DFT results

Ag2ZnZrTe4 [I-4]
functional: r²SCAN
effective mass of electrons: 0.51 m₀

CaTa2O6 [P4/mmm]
functional: MS2
remark: doubtful
effective mass of electrons: 0.41 m₀

BaLu2O4 [Fd-3m]
functional: GGA-PBEsol
effective mass of electrons: 0.38 m₀

RbBaP [P63/mmc]
functional: r²SCAN
effective mass of electrons: 0.34 m₀

Cs2SrF4 [I4/mmm]
functional: rev-vdW-DF2
effective mass of electrons: 0.48 m₀

MgHg2Zn5Se8 [P3m1]
functional: r²SCAN
effective mass of electrons: 0.09 m₀

MnPtBr6 [R-3]
functional: LDA+U
effective mass of electrons: 1.46 m₀

MgBi2F12 [P-1]
functional: vdW-DF2
effective mass of electrons: 0.92 m₀

SrCO3 [R3m]
functional: PBEsol+D3(BJ)
effective mass of electrons: 0.98 m₀

In2Te5 [C2/m]
functional: HSE06+D3(BJ)
effective mass of electrons: 0.26 m₀

InAsO4 [Cmcm]
functional: r²SCAN
effective mass of electrons: 0.30 m₀

CsCd2BO3BrCl [R3]
functional: r²SCAN
effective mass of electrons: 0.51 m₀